crystal, system, theory, remark, ⁶⁹Ga quadrupolar coupling constant CQ [MHz], atomic spin population (Voronoi partitioning) [electrons]
α-gallium nitride, "vacancy–Mn complex (Va_N–Mn_Ga), charge -1, spin 2, about C1 symmetry, nucleus: Ga with 3 N at 1.97 to 2.02 Å, 2.76 Å from the atom with the most spin", DD-PBE0 on HSE06 geometries, may be spin-contaminated, 13.2, -0.193